First-principles data

Ba7Ca [Im-3m] | DFT (PBEsol) | average linear CTE at 300 K from full quasi-harmonic PBEsol calculations: 21.6 ppm/°C | magnitude ratio of negative to positive mode contributions to the CTE at 300 K (PBEsol): 0.0 %
NaDyPb$_2$ [P4/mmm] | PBEsol, fully quasi-harmonic | average linear CTE at 300 K from full quasi-harmonic PBEsol calculations: 27.8 ppm/°C
LiHo$_2$In [Fm-3m] | PBEsol, fully quasi-harmonic | average linear CTE at 300 K from full quasi-harmonic PBEsol calculations: 11.9 ppm/°C
PaAs$_2$ [P4/nmm] | PBEsol, fully quasi-harmonic | average linear CTE at 300 K from full quasi-harmonic PBEsol calculations: 9.7 ppm/°C
C14 Laves phase Na$_2$Ba | DFT (PBEsol) | average linear CTE at 300 K from full quasi-harmonic PBEsol calculations: 44.4 ppm/°C | magnitude ratio of negative to positive mode contributions to the CTE at 300 K (PBEsol): 0.0 %
Ga2Al5Ge3Sb6 [Imm2] | DFT (PBEsol) | average linear CTE at 300 K from full quasi-harmonic PBEsol calculations: 5.2 ppm/°C | magnitude ratio of negative to positive mode contributions to the CTE at 300 K (PBEsol): 36 %
AcPd$_5$P$_3$ [Cmcm] | DFT (PBEsol) | average linear CTE at 300 K from full quasi-harmonic PBEsol calculations: 12.9 ppm/°C | magnitude ratio of negative to positive mode contributions to the CTE at 300 K (PBEsol): 2 %
Y$_3$Ni$_3$C$_2$ [P-4m2] | DFT (PBEsol) | average linear CTE at 300 K from full quasi-harmonic PBEsol calculations: 8.9 ppm/°C | magnitude ratio of negative to positive mode contributions to the CTE at 300 K (PBEsol): 1 %
Ti4MoC4N [R-3m] | DFT (PBEsol) | average linear CTE at 300 K from full quasi-harmonic PBEsol calculations: 6.6 ppm/°C | abs((∂p/∂T)_V) (PBEsol, 300 K): 5.52 MPa/K
InSnP [P3m1] | PBEsol, fully quasi-harmonic | average linear CTE at 300 K from full quasi-harmonic PBEsol calculations: 5.3 ppm/°C
NbNi$_5$Ga$_4$ [P-3m1] | DFT (PBEsol) | average linear CTE at 300 K from full quasi-harmonic PBEsol calculations: 15.0 ppm/°C | magnitude ratio of negative to positive mode contributions to the CTE at 300 K (PBEsol): 0.0 % | bulk modulus at 0 K times the square of the mean linear thermal expansion coefficient at 300 K (PBEsol): 33.6 J/(m³ K²)
GdFe3B2 [P6/mmm] | DFT (PBEsol) | average linear CTE at 300 K from full quasi-harmonic PBEsol calculations: 7.3 ppm/°C | magnitude ratio of negative to positive mode contributions to the CTE at 300 K (PBEsol): 1 %
Hf$_6$IrAl$_2$ [P-62m] | DFT (PBEsol) | average linear CTE at 300 K from full quasi-harmonic PBEsol calculations: 8.7 ppm/°C | magnitude ratio of negative to positive mode contributions to the CTE at 300 K (PBEsol): 0.0 % | abs((∂p/∂T)_V) (PBEsol, 300 K): 3.14 MPa/K
PaTaTc$_2$ [Fm-3m] | PBEsol, fully quasi-harmonic | average linear CTE at 300 K from full quasi-harmonic PBEsol calculations: 6.1 ppm/°C
HoAuCd [P-62m] | DFT (PBEsol) | average linear CTE at 300 K from full quasi-harmonic PBEsol calculations: 13.5 ppm/°C | magnitude ratio of negative to positive mode contributions to the CTE at 300 K (PBEsol): 4 % | mismatch in average coefficient of linear thermal expansion (CLTE) at 300 K against a reference of 21 × 10⁻⁶/K (PBEsol): 8.6 ppm/°C
SmHfN$_2$ [R-3m] | DFT (PBEsol) | average linear CTE at 300 K from full quasi-harmonic PBEsol calculations: 7.3 ppm/°C | magnitude ratio of negative to positive mode contributions to the CTE at 300 K (PBEsol): 0.0 % | magnitude of the average linear CTE at 300 K from PBEsol: 7.0 ppm/°C
AuAl$_9$ [Cmcm] | DFT (PBEsol) | average linear CTE at 300 K from full quasi-harmonic PBEsol calculations: 19.3 ppm/°C | magnitude ratio of negative to positive mode contributions to the CTE at 300 K (PBEsol): 0.0 % | mismatch in average coefficient of linear thermal expansion (CLTE) at 300 K against a reference of 21 × 10⁻⁶/K (PBEsol): 3.5 ppm/°C
YSi (yttrium monosilicide) [Pnma] | DFT (PBEsol) | average linear CTE at 300 K from full quasi-harmonic PBEsol calculations: 8.4 ppm/°C | magnitude ratio of negative to positive mode contributions to the CTE at 300 K (PBEsol): 2 %
Hf$_2$Al$_3$ [Fdd2] | DFT (PBEsol) | average linear CTE at 300 K from full quasi-harmonic PBEsol calculations: 9.4 ppm/°C | magnitude ratio of negative to positive mode contributions to the CTE at 300 K (PBEsol): 0.0 %
Li$_2$B$_4$O$_7$ (lithium tetraborate) [I4$_1$cd] | DFT (PBEsol) | average linear CTE at 300 K from full quasi-harmonic PBEsol calculations: -1.5 ppm/°C | proportion of the positive thermal expansion contribution cancelled by negative-Grüneisen phonons at 300 K in PBEsol: 134 % [observed: linear thermal expansion coefficient = 11.1 10⁻⁶/K (single crystal, along a)]
Tm2GaGe2 [P4/mbm] | DFT (PBEsol) | average linear CTE at 300 K from full quasi-harmonic PBEsol calculations: 16.2 ppm/°C | magnitude ratio of negative to positive mode contributions to the CTE at 300 K (PBEsol): 0.0 % | mismatch in average coefficient of linear thermal expansion (CLTE) at 300 K against a reference of 21 × 10⁻⁶/K (PBEsol): 6.0 ppm/°C
Ti$_2$BC [Cmcm] | PBEsol, fully quasi-harmonic | average linear CTE at 300 K from full quasi-harmonic PBEsol calculations: 5.8 ppm/°C
BaSi$_2$ (barium disilicide) [P4$_3$32] | DFT (PBEsol) | average linear CTE at 300 K from full quasi-harmonic PBEsol calculations: 12.3 ppm/°C | magnitude ratio of negative to positive mode contributions to the CTE at 300 K (PBEsol): 0.0 % [observed: BaSi2 (Pnma): linear thermal expansion coefficient = 8.2 10⁻⁶/K (293 to 923 K)]
V14OsSb [Pm-3m] | DFT (PBEsol) | average linear CTE at 300 K from full quasi-harmonic PBEsol calculations: 7.8 ppm/°C | magnitude ratio of negative to positive mode contributions to the CTE at 300 K (PBEsol): 0.0 %
Cu3Si5P8 [C2] | DFT (PBEsol) | average linear CTE at 300 K from full quasi-harmonic PBEsol calculations: 4.6 ppm/°C | magnitude ratio of negative to positive mode contributions to the CTE at 300 K (PBEsol): 18 %
YB2C [Pmma] | PBEsol, fully quasi-harmonic | average linear CTE at 300 K from full quasi-harmonic PBEsol calculations: 7.3 ppm/°C
LuZn$_{12}$ [I4/mmm] | DFT (PBEsol) | average linear CTE at 300 K from full quasi-harmonic PBEsol calculations: 23.3 ppm/°C | magnitude ratio of negative to positive mode contributions to the CTE at 300 K (PBEsol): 0.0 % | bulk modulus at 0 K times the square of the mean linear thermal expansion coefficient at 300 K (PBEsol): 39.3 J/(m³ K²)
LuPdAs [P-62m] | DFT (PBEsol) | average linear CTE at 300 K from full quasi-harmonic PBEsol calculations: 14.6 ppm/°C | magnitude ratio of negative to positive mode contributions to the CTE at 300 K (PBEsol): 0.0 %
Sr$_4$Bi$_3$ [I-43d] | DFT (PBEsol) | average linear CTE at 300 K from full quasi-harmonic PBEsol calculations: 21.2 ppm/°C | magnitude ratio of negative to positive mode contributions to the CTE at 300 K (PBEsol): 0.0 %
PrW$_4$C$_4$ [I4/m] | DFT (PBEsol) | average linear CTE at 300 K from full quasi-harmonic PBEsol calculations: 4.3 ppm/°C | magnitude ratio of negative to positive mode contributions to the CTE at 300 K (PBEsol): 0.0 % | magnitude of the average linear CTE at 300 K from PBEsol: 4.2 ppm/°C
ZnIn$_4$Sb$_5$ [I-4] | PBEsol, fully quasi-harmonic | average linear CTE at 300 K from full quasi-harmonic PBEsol calculations: 6.1 ppm/°C
Ir3Sn7 [Im-3m] | DFT (PBEsol) | average linear CTE at 300 K from full quasi-harmonic PBEsol calculations: 11.3 ppm/°C | magnitude ratio of negative to positive mode contributions to the CTE at 300 K (PBEsol): 0.0 % | PBEsol thermal expansion mismatch with 8 × 10⁻⁶/K (average linear coefficient from 300 to 1000 K): 3.2 ppm/°C